HfSi₂ (space group Cmcm), C49 structure, axes c < a < b, in tension along [010], other stresses relaxed by PBEsol → true tensile stress at 25% strain 18.5 GPa
Co (space group P6₃/mmc), tensile axis ∥ [21̄1̄0], all other σ_ij = 0 by PBEsol → true tensile stress at 8.8% strain 13.2 GPa, true tensile stress at 10% strain 12.8 GPa
RuSi (space group Pm3̄m), constant hydrostatic P = −2 GPa, tension ∥ [111], other σ_ij relaxed, σ and ε referenced to the state under P alone by PBEsol (remark: past the first instability in r2SCAN) → true tensile stress at 7.5% strain 13.3 GPa, true tensile stress at 10% strain 16.1 GPa, true tensile stress at 12.5% strain 18.2 GPa, true tensile stress at 15% strain 19.4 GPa, true tensile stress at 17.5% strain 20.2 GPa, true tensile stress at 20% strain 20.6 GPa
WC (space group P6̄m2), structure type WC, [21̄1̄0] tensile test with a constant 2 GPa equal triaxial tensile prestress, otherwise relaxed, stress and strain zeroed after prestressing by r²SCAN → true tensile stress at 15% strain 58.4 GPa, true tensile stress at 17.5% strain 62.7 GPa, true tensile stress at 20% strain 65.8 GPa, true tensile stress at 22.5% strain 67.7 GPa, true tensile stress at 25% strain 67.9 GPa, true tensile stress at 27.5% strain 67.7 GPa
Al₃Ti (space group I4/mmm), D0₂₂, [110] uniaxial-stress tension (transverse and shear stresses zero) by r²SCAN (remark: run without spin, though a magnetic state lies lower at the highest stress) → true tensile stress at 1% strain 2.68 GPa, true tensile stress at 2.5% strain 6.26 GPa, true tensile stress at 5% strain 11.2 GPa, true tensile stress at 7.5% strain 15.0 GPa, true tensile stress at 10% strain 17.8 GPa, true tensile stress at 12.5% strain 19.6 GPa
Sb2Te3 (space group R-3m), tetradymite structure, in tension along [10-10], other stresses relaxed by optB88-vdW (remark: past the first instability in r2SCAN+rVV10) → true tensile stress at 7.5% strain 3.25 GPa, true tensile stress at 10% strain 3.94 GPa, true tensile stress at 12.5% strain 4.28 GPa, true tensile stress at 15% strain 4.64 GPa, true tensile stress at 17.5% strain 5.06 GPa, true tensile stress at 20% strain 5.42 GPa
Sn₄Ni₃ (space group C2/m), Ni₃Sn₄ structure type (b < c < a, β = 105°), uniaxial-stress tensile loading along [100] by PBEsol → true tensile stress at 12.5% strain 12.1 GPa, true tensile stress at 13.1% strain 12.0 GPa, true tensile stress at 13.8% strain 8.93 GPa, true tensile stress at 15% strain 8.39 GPa
ZnO (space group P6₃mc), WZ phase, relaxed [21̄1̄0] tensile test, constant P = −2 GPa, σ and ε referenced to the hydrostatic state by RPBE → true tensile stress at 26.2% strain 17.1 GPa
ZrO₂ (space group Pca2₁), polar o-phase (b < c < a setting), uniaxial tensile stress along [100], lateral stresses relaxed by r²SCAN → true tensile stress at 5.6% strain 9.25 GPa, true tensile stress at 6.2% strain -1.59 GPa, true tensile stress at 7.5% strain -0.56 GPa
BeTe (space group F4̄3m), tensile axis ∥ [110], all other σ_ij = 0 by RPBE → true tensile stress at 30% strain 10.5 GPa
GaSb (space group F4̄3m), relaxed [111] tensile loading at a fixed hydrostatic pressure of 8 GPa, with the pressurized crystal as the stress and strain reference by PBEsol → true tensile stress at 1% strain 1.15 GPa, true tensile stress at 2.5% strain 2.89 GPa, true tensile stress at 5% strain 5.71 GPa, true tensile stress at 7.5% strain 8.40 GPa, true tensile stress at 10% strain 10.9 GPa, true tensile stress at 12.5% strain 12.9 GPa
AlTi (space group P4/mmm), CuAu-type (L1_0), uniaxial strain along the (100) plane normal, no lateral relaxation by r²SCAN (remark: run without spin, though a magnetic state lies lower at the highest stress; past the first instability in r2SCAN) → true tensile stress at 21% strain 24.2 GPa, true tensile stress at 24% strain 24.8 GPa, true tensile stress at 27% strain 24.9 GPa, true tensile stress at 30% strain 24.7 GPa, true tensile stress at 33% strain 24.1 GPa